PdV₃ in Cmmm by HSE06 -> DOS near EF (about ±0.2 eV) 0.741 states/eV per atom, avg. Fermi velocity vF 4.016 10⁵ m/s
ScCa₂C₃ in Immm by HSE12 (remark: without LO-TO splitting) -> maximum zone-center phonon frequency (no LO-TO splitting) 1473 1/cm
Al₃GaIn₄As₈ in P4̄m2 by PET-OMat-S (machine-learned potential) (remark: without LO-TO splitting) -> maximum zone-center phonon frequency (no LO-TO splitting) 349 1/cm
RbSrCO3F in P-6m2, +2% biaxial strain in the (10-10) plane, other dimensions held by r2SCAN+D3(BJ)-ATM -> εs 7
Mg2ZnC3N6 in C2/m, at 16 GPa by r²SCAN -> calculated min. direct gap 4.028 eV
ScCaCsF₆ in P6̄ by LDA -> atomic volume 13 A^3/atom
In₄NSb₃ in Cm by GGA-PBEsol -> atomic volume 29 A^3/atom
GaB₄P₄Sb in Imm2 by r²SCAN -> transverse acoustic velocity vT in polycrystalline form 5.231 km s⁻¹, ΘD (elastic) 704.4 K